[GW (G0W0 from PBE)] Ga2AlAs3 [P3m1]: computed smallest valence-to-conduction band gap at the same k-point = 1.515 eV
[hybrid DFT (HSE06)] NaLaTi₂O₆ [Fm-3m]: computed smallest valence-to-conduction band gap at the same k-point = 3.218 eV
[PBE0@PBE] AlN, biaxial ε_∥ = +1.6%, (11-20) plane: computed smallest valence-to-conduction band gap at the same k-point = 6.004 eV [lab value: unstrained AlN (2H, P63mc): band gap = 6.2 eV (direct)]
[DFT (r2SCAN)] LiBiZr₂Se₆ [Pmm2]: computed smallest valence-to-conduction band gap at the same k-point = 1.195 eV
[DFT-PBE] Ba3ZrTi2O9 [P4mm], -3.6% biaxial strain in the (001) plane: computed smallest valence-to-conduction band gap at the same k-point = 2.393 eV
[DFT-PBEsol] GeSe, 2D form: computed smallest valence-to-conduction band gap at the same k-point = 0.860 eV
[HSE06@PBE] ordered Sn₀.₅Ge₀.₅Se [Pmc2₁], -4.5% [100] uniaxial strain: computed smallest valence-to-conduction band gap at the same k-point = 1.547 eV
[r²SCAN0] GeSi3 [P2/m], -0.8% biaxial strain in the (100) plane: computed smallest valence-to-conduction band gap at the same k-point = 1.968 eV